Simulation summary

Task: estimate the r²SCAN result for Zr2Se (P4/nmm, tetragonal).
Answer: mean Bader atomic volume of zirconium 19.8 Å3 and mean Bader atomic volume of selenium 25.3 Å3

Task: estimate the r²SCAN result for AgAu3Ga (P21/m, monoclinic).
Answer: mean Bader atomic volume of silver 15.8 Å3, mean Bader atomic volume of gold 19.6 Å3 and mean Bader atomic volume of gallium 12.7 Å3

Task: estimate the r²SCAN+rVV10 result for Rb2ReBr5Cl (I4mm).
Answer: mean Bader atomic volume of rubidium 27.9 Å3, mean Bader atomic volume of rhenium 14.6 Å3, mean Bader atomic volume of bromine 34.9 Å3 and mean Bader atomic volume of chlorine 31.1 Å3

Q: What does r²SCAN give for RbGeON (Pca21, orthorhombic)?
A: The mean Bader atomic volume of rubidium is 24.0 Å3, the mean Bader atomic volume of germanium is 8.7 Å3, the mean Bader atomic volume of oxygen is 16.9 Å3 and the mean Bader atomic volume of nitrogen is 15.2 Å3.

Task: estimate the r²SCAN result for CoZn3 (P63/mmc, hexagonal).
Answer: mean Bader atomic volume of cobalt 12.9 Å3 and mean Bader atomic volume of zinc 12.8 Å3

Q: What does r²SCAN give for Y3Ag2Zn2 (C2/m, monoclinic)?
A: The mean Bader atomic volume of yttrium is 18.1 Å3, the mean Bader atomic volume of silver is 30.2 Å3 and the mean Bader atomic volume of zinc is 20.6 Å3.

Q: What does r²SCAN give for BaSr2CaCu (P4/mmm, tetragonal)?
A: The mean Bader atomic volume of barium is 52.8 Å3, the mean Bader atomic volume of strontium is 33.2 Å3, the mean Bader atomic volume of calcium is 38.9 Å3 and the mean Bader atomic volume of copper is 62.1 Å3.

Q: What does r²SCAN give for La2Pd4Zn3Ga (P-4m2)?
A: The mean Bader atomic volume of lanthanum is 22.2 Å3, the mean Bader atomic volume of palladium is 21.9 Å3, the mean Bader atomic volume of zinc is 15.0 Å3 and the mean Bader atomic volume of gallium is 16.6 Å3.

Q: What does r²SCAN give for SrZrRuO6 (P-31c, trigonal)?
A: The mean Bader atomic volume of strontium is 17.7 Å3, the mean Bader atomic volume of zirconium is 10.2 Å3, the mean Bader atomic volume of ruthenium is 9.3 Å3 and the mean Bader atomic volume of oxygen is 15.5 Å3.

Task: estimate the r²SCAN result for MgSn (Amm2, orthorhombic).
Answer: mean Bader atomic volume of magnesium 8.7 Å3 and mean Bader atomic volume of tin 39.3 Å3

Task: estimate the r²SCAN+rVV10 result for Ba3CuPaS6 (Cc, monoclinic).
Answer: mean Bader atomic volume of barium 27.0 Å3, mean Bader atomic volume of copper 17.2 Å3, mean Bader atomic volume of protactinium 18.1 Å3 and mean Bader atomic volume of sulfur 31.0 Å3

Q: What does r²SCAN give for Y8CAs3Se4 (R-3m, rhombohedral)?
A: The mean Bader atomic volume of yttrium is 15.6 Å3, the mean Bader atomic volume of carbon is 23.8 Å3, the mean Bader atomic volume of arsenic is 32.2 Å3 and the mean Bader atomic volume of selenium is 32.3 Å3.

Task: estimate the r²SCAN result for Hf4AlC2Bi (P-6m2, hexagonal).
Answer: mean Bader atomic volume of hafnium 14.2 Å3, mean Bader atomic volume of aluminum 24.8 Å3, mean Bader atomic volume of carbon 14.3 Å3 and mean Bader atomic volume of bismuth 28.4 Å3

Q: What does r²SCAN give for Mg13Ag2 (P-1, triclinic)?
A: The mean Bader atomic volume of magnesium is 17.4 Å3 and the mean Bader atomic volume of silver is 46.3 Å3.

Task: estimate the r²SCAN result for ZnAl2Se4 (Fd-3m).
Answer: mean Bader atomic volume of zinc 15.0 Å3, mean Bader atomic volume of aluminum 5.4 Å3 and mean Bader atomic volume of selenium 30.7 Å3

Task: estimate the r²SCAN result for CaLa7 (Fm-3m, cubic).
Answer: mean Bader atomic volume of calcium 18.5 Å3 and mean Bader atomic volume of lanthanum 40.2 Å3

Q: What does r²SCAN give for Y2Cu2P3 (C2/m, monoclinic)?
A: The mean Bader atomic volume of yttrium is 14.7 Å3, the mean Bader atomic volume of copper is 13.2 Å3 and the mean Bader atomic volume of phosphorus is 23.3 Å3.

Task: estimate the r²SCAN+rVV10 result for La4SnSbSe2 (P2/m, monoclinic).
Answer: mean Bader atomic volume of lanthanum 24.3 Å3, mean Bader atomic volume of tin 43.1 Å3, mean Bader atomic volume of antimony 43.0 Å3 and mean Bader atomic volume of selenium 35.3 Å3

Q: What does r²SCAN+rVV10 give for Ba2GaSiP (P21/m, monoclinic)?
A: The mean Bader atomic volume of barium is 30.3 Å3, the mean Bader atomic volume of gallium is 22.9 Å3, the mean Bader atomic volume of silicon is 40.9 Å3 and the mean Bader atomic volume of phosphorus is 33.9 Å3.

Task: estimate the r²SCAN result for TiVMoRh (F-43m, cubic).
Answer: mean Bader atomic volume of titanium 9.3 Å3, mean Bader atomic volume of vanadium 10.4 Å3, mean Bader atomic volume of molybdenum 18.0 Å3 and mean Bader atomic volume of rhodium 19.7 Å3

Task: estimate the r²SCAN+rVV10 result for Na3La2PuTe6 (C2/m).
Answer: mean Bader atomic volume of sodium 10.3 Å3, mean Bader atomic volume of lanthanum 23.5 Å3, mean Bader atomic volume of plutonium 23.5 Å3 and mean Bader atomic volume of tellurium 50.3 Å3

Task: estimate the r²SCAN+rVV10 result for La3AuSnSe7 (P63, hexagonal).
Answer: mean Bader atomic volume of lanthanum 21.7 Å3, mean Bader atomic volume of gold 22.3 Å3, mean Bader atomic volume of tin 18.9 Å3 and mean Bader atomic volume of selenium 30.2 Å3

Task: estimate the r²SCAN result for BaLaBiO4 (Imma, orthorhombic).
Answer: mean Bader atomic volume of barium 29.7 Å3, mean Bader atomic volume of lanthanum 19.5 Å3, mean Bader atomic volume of bismuth 19.4 Å3 and mean Bader atomic volume of oxygen 17.9 Å3

Task: estimate the r²SCAN result for Sc4MgRu3 (P4/mmm, tetragonal).
Answer: mean Bader atomic volume of scandium 11.4 Å3, mean Bader atomic volume of magnesium 22.8 Å3 and mean Bader atomic volume of ruthenium 25.8 Å3

Q: What does r²SCAN+rVV10 give for Ba5P2OS (Cmc21, orthorhombic)?
A: The mean Bader atomic volume of barium is 28.6 Å3, the mean Bader atomic volume of phosphorus is 42.6 Å3, the mean Bader atomic volume of oxygen is 18.6 Å3 and the mean Bader atomic volume of sulfur is 34.1 Å3.

Q: What does r²SCAN give for AgMnOTe (P4/nmm)?
A: The mean Bader atomic volume of silver is 21.6 Å3, the mean Bader atomic volume of manganese is 11.3 Å3, the mean Bader atomic volume of oxygen is 14.4 Å3 and the mean Bader atomic volume of tellurium is 32.3 Å3.

Q: What does r²SCAN give for Ti2Ta4Ga3C3 (C2/c)?
A: The mean Bader atomic volume of titanium is 9.4 Å3, the mean Bader atomic volume of tantalum is 13.9 Å3, the mean Bader atomic volume of gallium is 19.4 Å3 and the mean Bader atomic volume of carbon is 11.5 Å3.

Q: What does r²SCAN give for Ca4MgCu (F-43m, cubic)?
A: The mean Bader atomic volume of calcium is 21.0 Å3, the mean Bader atomic volume of magnesium is 55.0 Å3 and the mean Bader atomic volume of copper is 54.2 Å3.

Q: What does r²SCAN give for BaCu2As2 (P4/nmm)?
A: The mean Bader atomic volume of barium is 24.0 Å3, the mean Bader atomic volume of copper is 14.5 Å3 and the mean Bader atomic volume of arsenic is 23.3 Å3.

Q: What does r²SCAN give for Sc4Ni2CuGa (R-3m, rhombohedral)?
A: The mean Bader atomic volume of scandium is 11.3 Å3, the mean Bader atomic volume of nickel is 21.9 Å3, the mean Bader atomic volume of copper is 21.3 Å3 and the mean Bader atomic volume of gallium is 23.3 Å3.

Q: What does r²SCAN give for Ni5Pt2 (C2/m, monoclinic)?
A: The mean Bader atomic volume of nickel is 10.3 Å3 and the mean Bader atomic volume of platinum is 16.4 Å3.

Task: estimate the r²SCAN result for PtAuZn4 (C2/m, monoclinic).
Answer: mean Bader atomic volume of platinum 19.7 Å3, mean Bader atomic volume of gold 20.1 Å3 and mean Bader atomic volume of zinc 12.0 Å3